Simulation summary

- amorphous InGaO_x (In/Ga = 1/5), O atom (neighbours Ga at 1.88 Å (which has 5 O), Ga at 1.88 Å (5 O), Ga at 1.97 Å (5 O)), defect-free, quenched sample 4: LAK ΔSCF on r2SCAN geometries (remark: not checked against measurements; a learned potential made the glass) core-electron binding energy shift ΔCEBE of O 1s from the O mean in the defect-free film -0.22 eV
- sphalerite zinc telluride, Pb at the Zn position (Pb_{Zn}), with the pure elements as reservoirs: r2SCAN+rVV10 with HSE06 band edges (remark: not checked against measurements) ΔHf (EF = E_VBM + Eg/2) 1.59 eV, defect charge state q (EF at midgap) 0.00 e
- BN (boron nitride) [F-43m], primary knock-on boron atom, bonded to 4 N, 184-atom cell at 0 K, kicked along [-1 -0.72 0.65], 11° from pointing at a bonded neighbour, on a line that passes 0.3 Å from the N atom 1.5 Å ahead, one trajectory after a recoil of 35.7 eV: r2SCAN molecular dynamics residual B vacancy count 0.00, residual N vacancy count 1, number of displaced atoms remaining (interstitial, off-site or antisite) 2, number of atoms relocated to another lattice site of their own species 0.00, final distance of the primary recoil atom from its original lattice site 0.0 Å
- α-alumina, vacancy–Ge defect pair (Va_{O}–Ge_{Al}), net spin 0 μB at charge +3 and 1 μB at charge +2, in a metastable form at charge +3: HISS (remark: one charge is never the lowest (negative U); the pair isn't bound at some charges; this method missed its lab check) (3+/2+) level relative to the valence band maximum 2.98 eV, (3+/2+) level's depth below the conduction band minimum 6.46 eV
- amorphous InZnO_x (In/Zn = 1/2), Zn atom (neighbours O at 1.92, 1.98 and 1.99 Å; H at 1.63 Å; nearest metal Zn at 2.71 Å; 1.63 Å from the defect) at an O vacancy holding one H (charge 0; as H on metal; the missing O was bonded to 1 In and 3 Zn; nearest metals Zn at 2.0 Å, Zn at 2.3 Å, Zn at 2.3 Å, In at 2.4 Å and Zn at 2.7 Å): r²SCAN (remark: a learned potential made the glass; it may ionize in a larger cell; this form is never the stable one in HSE06) local s spin magnetization inside the PAW sphere 0.003 electrons, on-site p spin magnetisation within the PAW radius 0.005 electrons, d-orbital spin population in the atom's PAW sphere 0.002 electrons
- B monomer on Ag(100): RPBE (remark: the same calculation in r2SCAN+rVV10 missed its lab check on barriers; the saddle lies beneath the surface) lowest hopping diffusion barrier 0.786 eV
- acid-mediated hydrolysis of the silicon–chlorine bond by aqueous H3O⁺ on a halogen-etched silicon surface modeled as a Si(SiH3)3–Cl cluster, no further explicit waters, etchant at 1 mol/L, direct path with no adduct: PBE0-D3(BJ)/SMD//B3LYP-D4 (remark: this method missed its lab check; the change with temperature is unreliable; with so few waters the barrier may be far off) common logarithm of the transition-state theory (TST) rate per bond per second in 1 molar etchant at 80 °C -15.5, common logarithm of the transition-state theory (TST) rate per bond per second in 1 molar etchant at 160 °C -11.3
- germanium (100) surface (2×1) whose dimers each carry one hydrogen atom and one OH group, with all the groups on the same side of the row, C atom (in C2H4; bonded to 2 H and C, and to Ge of the surface; one of 2 alike) of reacted C2H4 (inserted into a surface Ge-Ge bond), coverage 0.78 per nm²: HSE06 ΔSCF on r2SCAN+rVV10 geometries (remark: not checked against measurements; other products may be lower) C 1s XPS chemical shift referenced to the C atom bonded to C and 2 H in the free C2H4 molecule -1.91 eV
- hydroxylated m-HfO2(-111) slab carrying 2.3 terminal OH and 2.3 bridging OH groups per square nanometre, reaction O-H* + O-ZrCl3* → (O)2ZrCl2* + HCl (later ligand exchange; following O-H* + ZrCl4 → O-ZrCl3* + HCl; the grafted Zr is bonded to two O and one OH of the surface), 1.31 nm² cell: HSE06-D3(BJ)//r2SCAN+rVV10 slab ε_LUMO referenced to the vacuum level (after the step, any evolved gas removed) -3.23 eV
- the reaction Ru(C6H6)(chd)* → Ru(C6H6)* + chd* on Ru(10-15), chd: 1,3-cyclohexadiene: harmonic transition-state theory on RPBE//rev-vdW-DF2 (remark: an adsorbate's ring lies on the surface, and has nearly left its metal; the barrier may be too low, as DFT didn't follow the whole path; DFT didn't follow the whole path) base-10 logarithm of the forward reaction rate constant in s⁻¹ at 200 °C 9.3, base-10 logarithm of the forward reaction rate constant in s⁻¹ at 300 °C 10.0, base-10 logarithm of the forward reaction rate constant in s⁻¹ at 400 °C 10.4
- amorphous InGaO_x (In/Ga = 3/1), O atom (bonded to 3 In and 1 Ga; 3.44 Å from the defect) at interstitial H (charge -1; as a hydroxyl; nearest metals In at 2.4 Å, In at 2.6 Å, In at 2.8 Å, In at 2.8 Å and In at 3.5 Å): r²SCAN (remark: such values missed their lab check; a learned potential made the glass; it may ionize in a larger cell; metals trap two of the electrons, and in HSE06 such forms are almost never as stable as charge +1; includes a lasting rearrangement of the glass) nuclear quadrupole coupling constant C_Q of ¹⁷O 3.16 MHz, electric field gradient asymmetry parameter 0.21
- fluorinated bixbyite In2O3(111), F areal density 3.4 × 10¹⁴ cm⁻², reaction In* + 3 F* + THF(g) → In vacancy + InF3(THF)(g) at a top In atom (originally bonded to 3 O and 3 F), 1.78 nm² cell: ωB97M-V//r2SCAN+rVV10 (remark: not checked against measurements) ΔE_rxn per atom removed (overall reaction) 5.30 eV